r2SCAN run on Ca3Zn2As4 [#12] finished: lattice constant a = 15.43 Å, cell length b = 4.169 Å, lattice parameter c = 6.749 Å
PBEsol run on Sc3Ti2TaN6 [#12] finished: lattice constant a = 5.311 Å, cell length b = 9.193 Å, lattice parameter c = 5.354 Å
r2SCAN run on MnVP2O8F2 [#2] finished: lattice constant a = 5.045 Å, cell length b = 5.078 Å, lattice parameter c = 7.225 Å
r2SCAN run on MgZn3Sn2O8 [C2/m], F substituting for O (next to 1 Mg, 2 Sn and 1 Zn), 1 in 16 finished: lattice constant a = 10.56 Å, cell length b = 6.290 Å, lattice parameter c = 6.055 Å, average bond length at the dopant site (4 nearest neighbors) = 2.242 Å, per-atom volume change ΔV/V_0 = 2.505 %
r2SCAN run on CaSc2Zr3N6 [#2], Zr-site Bi (site 2 of 2), 1/9 substitution finished: lattice constant a = 3.269 Å, cell length b = 6.575 Å, lattice parameter c = 7.311 Å, average bond length at the dopant site (6 nearest neighbors) = 2.433 Å, per-atom volume change ΔV/V_0 = 2.123 %
r2SCAN run on Ca2Ni3P4 [#115], Ni-site Co (site 1 of 3), 1/12 substitution finished: lattice constant a = 3.874 Å, lattice parameter c = 9.158 Å, average bond length at the dopant site (4 nearest neighbors) = 2.245 Å, per-atom volume change ΔV/V_0 = -0.188 %
rVV10 run on Ga8Te3SeS4 [P1] finished: lattice constant a = 3.892 Å, cell length b = 6.655 Å, lattice parameter c = 16.61 Å
r2SCAN run on BaSrBiAt [#160], Sr-site Ca, 1/7 substitution finished: lattice constant a = 5.042 Å, lattice parameter c = 24.79 Å, average bond length at the dopant site (6 nearest neighbors) = 3.495 Å, per-atom volume change ΔV/V_0 = -0.783 %